Computed values

Ti$_{2}$CrN$_{3}$ (#12)
functional: MACE-MPA-0 (machine-learned potential)
bulk modulus K: 240 GPa

Li2BaCaP2 (C2/m)
functional: SevenNet-0 (machine-learned potential)
bulk modulus K: 48 GPa

cobalt monoboride (#62)
functional: r2SCAN
bulk modulus K: 326 GPa

La2S3 (R-3c)
functional: PET-MAD-S 1.6 (machine-learned potential)
bulk modulus K: 54 GPa

HfTi2C2N (P3m1)
functional: PET-OMat-S (machine-learned potential)
bulk modulus K: 247 GPa

IrSn$_{3}$Pb (#39)
functional: PET-MAD-S 1.6 (machine-learned potential)
bulk modulus K: 56 GPa

Br3 I3 Ir1 Li2 (P1, No. 1)
functional: r2SCAN+D3(BJ)
bulk modulus K: 18 GPa

Y$_{2}$VRh$_{3}$ (#166)
functional: PET-OMAD-S (machine-learned potential)
bulk modulus K: 146 GPa